Simulation summary

| Compound | Symmetry | Case | Method | Remark | Result | experimental value |
|---|---|---|---|---|---|---|
| triclinic Ge4HfSn2SiO16 | P1, no. 1 | - | RPBE | doubtful | hole mass (harmonic mean over directions) 5.545 m_e | - |
| tetragonal Tl2CdGeTe4 (1 0 0) | I-42m, no. 121 | film thickness 8.3 Å | PBEsol | - | electron affinity 4.4 eV | - |
| tetragonal ordered Ge0.5SiSn0.5C | I-4m2, no. 119 | antimony-on-tin substitution, 1-in-5 replacement | PBE | - | lattice constant a 3.536 Å; lattice constant c 15.21 Å; mean distance from the doped site to its 4 nearest neighbours 2.174 Å; change in volume per atom 0.187 % | - |
| Mg2HgZnO4 | P4/mmm | neutral Mg vacancy, 32-atom cell | r2SCAN | - | mean outward shift of the defect site's first shell of neighbours 0.209 Å; largest shift of a host atom 0.226 Å | - |
| tetragonal Ti2AgIn | P4mm, no. 99 | - | AM05 | doubtful: it includes the strain energy of another functional's geometry | energy of formation 0.0 eV/atom | - |
| trigonal CdHg2Te3 | P3m1, no. 156 | bromine-on-tellurium substitution (next to 4 Hg), 1-in-12 replacement | PBE | - | theoretical gap between filled and empty levels 0.000 eV | - |
| Ba3NiTa2O9 | P-3m1 | - | PBEsol | - | lattice constant a 5.717 Å; lattice constant c 7.038 Å | a = 5.755, c = 7.075 Å (1:2 ordered hexagonal perovskite) |
| HfTiZr2O8 | P-1 | - | PET-OMat-S+D3(BJ) (machine-learned potential) | - | volume 12 Å³/atom | - |